- Ta3In (P4/mmm): r2SCAN+D3(BJ) volume 18.4 Å³ per atom